Simulation summary

Q: What does DFT-LDA give for Al1 Ga2 Sb3 (100) (Imm2, No. 44) (6.6-Å-thick slab)?
A: The CBM depth below vacuum is 4.67 eV.

Task: estimate the PBE+D3(BJ) result for As1 Ga2 N1 (112̄0) (P3m1, No. 156) (7.3-Å-thick slab).
Answer: CBM depth below vacuum 4.34 eV

Q: What does DFT-LDA give for hexagonal ZnSe (112̄0) (4.0-Å-thick slab)?
A: The CBM depth below vacuum is 3.06 eV.
As measured, ZnSe (cubic, F-43m) has an electron affinity of 4.09 eV.

Task: estimate the HSEsol result for a sheet of In6TeS5 (remark: doubtful).
Answer: CBM depth below vacuum 4.14 eV

Task: estimate the DFT (PBEsol) result for Br1 I1 In2 (010) (Amm2, No. 38) (7.0-Å-thick slab).
Answer: CBM depth below vacuum 3.71 eV

Q: What does optB88-vdW give for a sheet of Ga2TeSe (P63mc) (2 layers) (remark: doubtful)?
A: The CBM depth below vacuum is 4.16 eV.

Q: What does DFT-LDA give for Al1 Ga1 P2 (112̄0) (P3m1, No. 156) (7.7-Å-thick slab)?
A: The CBM depth below vacuum is 4.00 eV.

Q: What does HSE06@PBE give for C2 Si1 Sn1 (112̄0) (P3m1, No. 156) (8.4-Å-thick slab)?
A: The CBM depth below vacuum is 4.29 eV.

Q: What does DFT (PBE) give for Ge1 O4 Sn1 (100) (Pmn2₁, No. 31) (9.3-Å-thick slab)?
A: The CBM depth below vacuum is 6.28 eV.

Task: estimate the DFT (PBEsol) result for a (100) film of Al3P2As (about 8 Å thick ({110} on the underlying cubic axes), with Sb for the outermost As).
Answer: CBM depth below vacuum 4.39 eV

Task: estimate the r2SCAN meta-GGA result for Cu1 Na1 O2 (010) (C2/m, No. 12) (5.5-Å-thick slab).
Answer: CBM depth below vacuum 5.38 eV

Q: What does r²SCAN+D3(BJ) give for As4 Cd1 In4 S1 (112̄0) (R3m, No. 160) (4.3-Å-thick slab)?
A: The CBM depth below vacuum is 3.58 eV.